Simulation summary

Compound & Case & Theory & Remark & Result \\
\hline
pristine W(110) & MoCl5 adsorbed on a full inhibitor layer of butylsilane (bound by SiH3(nBu) → SiC4H11* + ½ H2; 4.7 per nm²), less one molecule per cell,, 1.48 nm² cell & transition-state theory on optB88-vdW//r2SCAN+rVV10 & not checked against measurements; the adsorbed precursor is ionized, so this holds only at about one per cell; the reference layer relaxed to a lower form; with estimated vibrations & Arrhenius activation energy of molecular desorption at 400 °C 1.88 eV; log10 of the first-order rate constant for molecular desorption in s⁻¹ at 250 °C -1.3; log10 of the first-order rate constant for molecular desorption in s⁻¹ at 400 °C 2.8; log10 of the first-order rate constant for molecular desorption in s⁻¹ at 550 °C 5.3 \\
a-SiO2 with a surface OH coverage of 4.1 per nm² & hydridodimethylaluminium adsorbed on a full inhibitor layer of (dimethylamino)trimethylsilane (bound by SiMe3(NMe2) + H* → SiC3H9* + C2H7N; 2.8 per nm²), 1.45 nm² cell & transition-state theory on optB88-vdW//r2SCAN+rVV10 & not checked against measurements; one patch of a glass that a learned potential made; the slab has a lower form; with estimated vibrations & Arrhenius activation energy of molecular desorption at 250 °C 0.75 eV; log10 of the first-order rate constant for molecular desorption in s⁻¹ at 150 °C 10.6; log10 of the first-order rate constant for molecular desorption in s⁻¹ at 250 °C 12.4 \\
pristine Ru(0001) & bis(ethylcyclopentadienyl)ruthenium adsorbed on a full inhibitor layer of butylsilane (bound by SiH3(nBu) → SiC4H10* + H2; 6.3 per nm²), 1.57 nm² cell & transition-state theory on optB88-vdW//r2SCAN+rVV10 & not checked against measurements; the reference layer relaxed to a lower form; with estimated vibrations & Arrhenius activation energy of molecular desorption at 250 °C 0.79 eV; log10 of the first-order rate constant for molecular desorption in s⁻¹ at 150 °C 8.8; log10 of the first-order rate constant for molecular desorption in s⁻¹ at 250 °C 10.6; log10 of the first-order rate constant for molecular desorption in s⁻¹ at 350 °C 11.8 \\
hydroxylated m-HfO2(-111) (2.3 terminal OH/nm², 2.3 bridging OH/nm²) & HfCl4 adsorbed on a full inhibitor layer of (dimethylamino)trimethylsilane (bound by SiMe3(NMe2) + H* → SiC3H9* + C2H7N; 3.1 per nm²), less one molecule per cell,, 1.31 nm² cell & transition-state theory on rev-vdW-DF2//r2SCAN+rVV10 & not checked against measurements; the reference layer relaxed to a lower form; with estimated vibrations & Arrhenius activation energy of molecular desorption at 250 °C 1.91 eV; log10 of the first-order rate constant for molecular desorption in s⁻¹ at 150 °C -3.7; log10 of the first-order rate constant for molecular desorption in s⁻¹ at 250 °C 0.6; log10 of the first-order rate constant for molecular desorption in s⁻¹ at 350 °C 3.6 \\
OH-terminated a-MoO3 (4.1 OH/nm²) as a model for molybdenum native oxide & tricarbonyl(trimethylenemethane)ruthenium adsorbed on a full inhibitor layer of ethanol (bound by EtOH + OH* → C2H5O* + H2O; 3.4 per nm²), 1.46 nm² cell & transition-state theory on r2SCAN+rVV10 & not checked against measurements; one patch of a glass that a learned potential made; with estimated vibrations & Arrhenius activation energy of molecular desorption at 250 °C 0.60 eV; log₁₀ of the Arrhenius prefactor for desorption of the intact molecule, in s⁻¹, at 250 °C 17.6; log10 of the first-order rate constant for molecular desorption in s⁻¹ at 150 °C 10.4; log10 of the first-order rate constant for molecular desorption in s⁻¹ at 250 °C 11.8; log10 of the first-order rate constant for molecular desorption in s⁻¹ at 350 °C 12.7 \\
bare TiN(100) & tris(methylcyclopentadienyl)yttrium adsorbed on a full inhibitor layer of aniline (bound by aniline → C6H6N* + ½ H2; 4.5 per nm²), less one molecule per cell,, 1.78 nm² cell & transition-state theory on rev-vdW-DF2//r2SCAN+rVV10 & not checked against measurements; with estimated vibrations & Arrhenius activation energy of molecular desorption at 250 °C 0.55 eV; log10 of the first-order rate constant for molecular desorption in s⁻¹ at 150 °C 11.7; log10 of the first-order rate constant for molecular desorption in s⁻¹ at 250 °C 12.9 \\
pristine Cu(111) & RuO4 adsorbed on a full inhibitor layer of butyltrihydroxysilane (bound by Si(nBu)(OH)3 → SiC4H11O3* + ½ H2; 5.4 per nm²), less one molecule per cell,, 1.48 nm² cell & transition-state theory on r2SCAN+rVV10 & not checked against measurements; it binds more strongly between the inhibitors; the reference layer relaxed to a lower form; with estimated vibrations & Arrhenius activation energy of molecular desorption at 250 °C 0.80 eV; log₁₀ of the Arrhenius prefactor for desorption of the intact molecule, in s⁻¹, at 250 °C 15.4; log10 of the first-order rate constant for molecular desorption in s⁻¹ at 150 °C 5.8; log10 of the first-order rate constant for molecular desorption in s⁻¹ at 250 °C 7.7; log10 of the first-order rate constant for molecular desorption in s⁻¹ at 350 °C 8.9 \\
clean amorphous Al2O3 & tetrakis(tert-butoxo)hafnium adsorbed, 1.11 nm² cell & transition-state theory on ωB97M-V//r2SCAN+rVV10 & not checked against measurements; crowded by its periodic images; one patch of a glass that a learned potential made & Arrhenius activation energy of molecular desorption at 250 °C 3.99 eV; log10 of the first-order rate constant for molecular desorption in s⁻¹ at 150 °C -24.2; log10 of the first-order rate constant for molecular desorption in s⁻¹ at 250 °C -15.1; log10 of the first-order rate constant for molecular desorption in s⁻¹ at 350 °C -9.0; log10 of the first-order rate constant for molecular desorption in s⁻¹ at 450 °C -4.6 \\
a-Si3N4 with 4.3 NH2/nm² and 4.3 NH/nm² & HfCl4 adsorbed on a full inhibitor layer of pinacolborane (bound by HBpin + H* → BC6H12O2* + H2; 1.7 per nm²), 1.16 nm² cell & transition-state theory on r2SCAN+rVV10 & not checked against measurements; one patch of a glass that a learned potential made; the slab has a lower form; with estimated vibrations & Arrhenius activation energy of molecular desorption at 250 °C 1.64 eV; log₁₀ of the Arrhenius prefactor for desorption of the intact molecule, in s⁻¹, at 250 °C 18.3; log10 of the first-order rate constant for molecular desorption in s⁻¹ at 150 °C -1.2; log10 of the first-order rate constant for molecular desorption in s⁻¹ at 250 °C 2.5; log10 of the first-order rate constant for molecular desorption in s⁻¹ at 350 °C 5.0 \\
pristine Mo(110) & MoO2Cl2 adsorbed on a full inhibitor layer of iodoethane (bound by EtI → C2H5* + I*; 2.6 per nm²), 1.54 nm² cell & transition-state theory on optB88-vdW//r2SCAN+rVV10 & not checked against measurements; the inhibitors move aside, over an unknown barrier; with estimated vibrations & Arrhenius activation energy of molecular desorption at 400 °C 2.43 eV; log10 of the first-order rate constant for molecular desorption in s⁻¹ at 250 °C -5.3; log10 of the first-order rate constant for molecular desorption in s⁻¹ at 400 °C 0.0; log10 of the first-order rate constant for molecular desorption in s⁻¹ at 550 °C 3.3 \\